Computed values

Task: estimate the PBEsol on r2SCAN geometries result for an excess Co atom in non-crystalline Y2Si2O7 (q = 0, average of the lowest-energy sites of the cells) (remark: not checked against measurements; a learned potential made the glass; the glass settled further in some cells).
Answer: solution energy (against bulk Co) 2.86 eV and solution energy (against a free Co atom) -2.96 eV

Task: estimate the r²SCAN result for an iron substitutional on tantalum in TaC (tantalum(IV) carbide) (space group Fm-3m, cubic) (remark: not checked against measurements).
Answer: solution energy (against bulk Fe and bulk Ta) 2.81 eV

Q: What does PBEsol on r2SCAN geometries give for a gallium substitutional on rhodium in RhAl (rhodium aluminide) (space group Pm-3m, cubic) (rich limits from the elemental reference phases or the onset of spontaneous vacancy formation, neglecting secondary compound phases) (remark: not checked against measurements)?
A: The solution energy (Rh-rich, Ga from bulk Ga) is 3.13 eV and the solution energy (Al-rich, Ga from bulk Ga) is 1.20 eV.

Q: What does r2SCAN+rVV10 on rescaled r2SCAN geometries give for the bound B–vacancy pair, with the vacancy on the Si site, in Ni2Si (dinickel silicide) (space group Pnma, orthorhombic) (B coordination: 9 Ni, incl. E_f(V_Si) vs. elemental Si, B source: B2H6, H2 released) (remark: not checked against measurements)?
A: The solution energy (without zero-point energy) is 1.32 eV and the solution energy (with zero-point energy from r2SCAN) is 0.95 eV.

Task: estimate the PBEsol on r2SCAN geometries result for an iridium substitutional on boron in HfB2 (hafnium diboride) (space group P6/mmm, hexagonal) (rich limits from the elemental reference phases or the onset of spontaneous vacancy formation, neglecting secondary compound phases) (remark: not checked against measurements; may not be converged with the cell's size).
Answer: solution energy (Hf-rich, Ir from bulk Ir) 3.45 eV and solution energy (B-rich, Ir from bulk Ir) 5.07 eV

Task: estimate the PBEsol on r2SCAN geometries result for substitutional osmium in Rh (elemental rhodium) (space group Fm-3m, cubic) (remark: not checked against measurements).
Answer: solution energy (against bulk Os) 0.04 eV

Q: What does RPBE on r2SCAN geometries give for Re on Ta's site in TaN (space group P-62m) (the lowest of the inequivalent sites, rich limits set by the pure elements or spontaneous vacancies, ignoring other compounds) (remark: not checked against measurements; may not be converged with the cell's size)?
A: The solution energy (Ta-rich, Re from bulk Re) is 3.09 eV and the solution energy (N-rich, Re from bulk Re) is 1.13 eV.

Task: estimate the DD-PBE0 on r2SCAN geometries result for interstitial W in a-SiCN:H with 21 at.% H (q = +3, E_F = E_g/2 above the VBM, average of the lowest-energy sites of all cells) (remark: not checked against measurements; the glass is a bond-switching model; the guest binds to a flaw of the glass in some cells; the glass settled further in some cells).
Answer: solution energy (against a free W atom) -3.23 eV

Q: What does r²SCAN give for In on C's site in Ti3SiC2 (space group P63/mmc) (remark: not checked against measurements)?
A: The solution energy (against bulk In and diamond) is 7.69 eV.

Q: What does RPBE on rescaled r2SCAN geometries give for interstitial Br in OsAl (space group Pm-3m) (most stable site, Br next to 2 Al and 4 Os, Br taken from Br2 gas) (remark: not checked against measurements; the small cell strains the interstitial, raising its energy)?
A: The solution energy (without zero-point energy) is 8.20 eV and the solution energy (with zero-point energy from r2SCAN) is 8.24 eV.

Task: estimate the r²SCAN result for an interstitial Sb atom in organosilicate glass (SiCOH) with one methyl per three Si atoms (q = +2, E_F = E_g/2 above the VBM, average of the lowest-energy sites of all cells) (remark: not checked against measurements; the glass is a bond-switching model).
Answer: solution energy (against bulk Sb) 5.44 eV and solution energy (against a free Sb atom) 2.90 eV

Q: What does PBEsol on rescaled RPBE geometries give for B trapped at a vacancy in Ni (space group Fm-3m) (ferromagnetic, B next to 8 Ni, including the vacancy's formation, B taken from α-rhombohedral B) (remark: not checked against measurements)?
A: The solution energy (without zero-point energy) is 0.57 eV.